Calculated properties

The point defect V_Au× (next to 1 Au and 2 Ga) in Sr₂Au₃Ga (Pmm2, no. 25) (24 atoms per supercell) was studied in DFT (PBEsol), where its density of states N(E) averaged over approximately EF ± 0.4 eV equals 0.517 states/eV per atom.
The point defect V_F× in Rb₂ReFCl₅ (I4mm, no. 107) (36 atoms per supercell) was studied in DFT (PBEsol), where its theoretical occupied-unoccupied gap equals 0.025 eV.
InCuGa₂O₄ (P6̄m2, no. 187) was studied in SevenNet-0 (machine-learned potential), where its E_f equals -1.36 eV per atom.
S substituting for I in TlBr2I (P63/mmc) (1 in 8) was studied in HSE12s (remark: doubtful: differences from other cells or methods may come from unequal k-meshes, smearings or other settings), where its theoretical maximum gap around the Fermi energy equals 1.719 eV and its theoretical occupied-unoccupied gap equals 1.719 eV.
Within EV93, MgAgBi (P4/nmm) is found to have a theoretical E_gap of 0.00 eV.
The point defect Ta_Ru× (next to 4 Nb, 5 Ru and 4 Ta) in TiTaNbRu₃ (P4mm, no. 99) (24-atom cell, chemical potentials of the pure elements) was studied in hybrid DFT (HSE06) (remark: doubtful: it includes the strain energy of another functional's geometry), where its defect formation enthalpy ΔHf equals 0.56 eV.
The (110) facet of Ca₈RhAg₂ (C2/m, no. 12) (10.0 Å thick film) was studied in SOGGA, where its workfunction equals 2.70 eV.
ordered In₀.₅Ga₀.₂₅Al₀.₂₅Sb (P4̄m2, no. 115) was studied in rev-vdW-DF2, where its theoretical occupied-unoccupied gap equals 0.000 eV.
Mo₂MnV₂Co (C2/m, no. 12) was studied in PET-OMat-S (machine-learned potential), where its E_f equals -0.07 eV per atom.
Within DFT (PBEsol), the (101̄0) facet of Ni₂Cu₇ (P3̄1m, no. 162) (11.2 Å thick film) is found to have an E_surf of 2.23 J m⁻².
Within PET-OMat-S (machine-learned potential), the point defect Ga_Mn× in MnAu₂Ga (Pmmm, no. 47) (32-atom cell, chemical potentials of the pure elements) is found to have a defect formation enthalpy ΔHf of -0.01 eV.
The (100) facet of Y₄Ga₂O (I4/mmm, no. 139) (9.0 Å thick film) was studied in DFT-LDA, where its density of states N(E) averaged over approximately EF ± 0.2 eV equals 0.727 states/eV per atom.
The (101) facet of Rh₃Si (I4/mcm, no. 140) (10.8 Å thick film) was studied in HSEsol, where its theoretical E_gap equals 0.00 eV.
A two-dimensional crystal of YFBr₂ (Immm, no. 71) (N = 3 layers) was studied in DFT (r2SCAN), where its conduction band minimum below the vacuum level equals 3.61 eV.
The point defect Sr_Y (site 2 of 3) in monoclinic yttrium oxide (1 of 12 replaced) was studied in DFT (r2SCAN), where its total spin magnetic moment of the cell equals 1 μB and its maximum local spin moment equals 0.451 μB.
ordered AlAs₀.₄Sb₀.₆ (R3m, no. 160) was studied in DFT-LDA, where its theoretical minimum direct energy gap equals 0.561 eV.
Within PBEsol+D3(BJ), the (010) facet of MgBi₂O₄ (C2/m, no. 12) (6.7 Å thick film) (remark: doubtful: it includes the strain energy of another functional's geometry) is found to have an E_surf of 1.32 J m⁻².
The (100) facet of IrCu (C2/m, no. 12) (17.1 Å thick film) was studied in PET-OMAD-S (machine-learned potential), where its E_surf equals 1.92 J m⁻².
The point defect In_Ir in L12 NbIr₃ (1 of 24 replaced) was studied in v2-sregTM, where its density of states N(E) averaged over approximately EF ± 0.4 eV equals 0.408 states/eV per atom.
The point defect V_H× in BaMgBiH (P3m1, no. 156) (32 atoms per supercell) was studied in r2SCAN+rVV10, where its total spin magnetic moment of the cell equals 1 μB and its maximum local spin moment equals 0.115 μB.
The (100) facet of ordered Rb₀.₅K₀.₅BiO₂ (C2, no. 5) (16.3 Å thick film) was studied in DFT (PBEsol), where its theoretical minimum direct energy gap equals 1.898 eV.
orthorhombic MnCoSi (Pnma, no. 62) was studied in DFT (r2SCAN), where its near-EF spin polarization equals -11.43 % and its maximum local spin moment equals 3.423 μB. Measurements on it find an ordered moment of 3 μB (TiNiSi type, for Mn, approximate).
A neutral Zn vacancy (5-fold site) in CuZn2WO6 (P1) (30-atom cell) was studied in hybrid DFT (HSE06), where its theoretical occupied-unoccupied gap equals 1.581 eV, its total spin magnetic moment of the cell equals 1 μB and its maximum local spin moment equals 0.766 μB.
Cs3RbCd2Pb2 (Pm) was studied in DFT (PBEsol) (remark: doubtful: the gap is so narrow that the bands may be inverted), where its effective mass of electrons equals 0.45 m0.